Computed values

K$_4$CdBi$_2$ [R$\bar{3}$m] by r²SCAN => rigidity modulus 5 GPa, E-modulus 14 GPa
InS [Pnnm] by phonons at Γ and the response to a field (r2SCAN) => static permittivity entered in the AMSET transport calculation 13.6, effective polar-mode energy E$_{po}$ 32 meV
RhVO$_4$ [Pnc2], gap: HSE06, wavelength: 365, period: 100, width: 30, height: 150 by r2SCAN with the gap of HSE06, with independent particles => 365 nm refractive index (RI) of the film 2.68, imaginary refractive index k of the film at 365 nm 1.74
BeGeP$_2$ [Pmma] by r²SCAN (remark: without scattering by electrons) => r2SCAN phonon thermal conductivity in the a direction at 300 K from Boltzmann transport theory 61.92 W/(m K), r2SCAN lattice thermal conductivity κ$_L$ in the b direction at 300 K from the phonon Boltzmann equation 64.50 W/(m K), lattice thermal conductivity κ$_L$ in the c direction at 300 K from the phonon BTE with the r2SCAN functional 25.99 W/(m K), mean κ$_{lat}$ at 300 K with no phonon–isotope scattering (r2SCAN phonon BTE) 55.99 W/(m K), max. principal κ$_L$ (300 K, BTE, r2SCAN) 64.50 W/(m K)
CuZn$_2$AlTe$_4$ [I$\bar{4}$2m] by r2SCAN+rVV10 => calculated band gap E$_g$ 1.69 eV
chalcopyrite MgSnAs$_2$, temperature: 600, bands: hse06, carriers: electrons, doping: 19 by r2SCAN's bands fitted to HSE06's (with spin-orbit coupling) => energy gap E$_g$ of the band structure used, at the HSE06+SOC level 1.43 eV
Ca$_2$AgCuO$_4$ [Cmce] by r²SCAN => ρ 5.14 g/cm³, decomposition energy ΔE$_d$ (compound minus competing phases) 18 meV atom⁻¹, cohesive energy per atom 4.66 eV atom⁻¹
Mo$_2$Pt [Cmcm] by r²SCAN => heat of formation -0.09 eV atom⁻¹
(210)-oriented Cs$_2$MgCdBr$_6$ surface [Fm$\bar{3}$m] by r2SCAN+rVV10 => specific surface energy 0.30 J/m^2
CsNdS$_2$ [P6$_3$/mmc] by HSE06 (remark: 4f levels left out) => calculated band gap E$_g$ 3.07 eV
Co$_2$Sn$_3$Se$_3$ [R$\bar{3}$] by r²SCAN => heat of formation -0.34 eV atom⁻¹
ordered InAs$_{0.75}$P$_{0.25}$ [Pmm2] by DD-r2SCANH with spin-orbit coupling => energy by which the lowest direct gap exceeds the band gap with the DD-r2SCANH functional 0.00 eV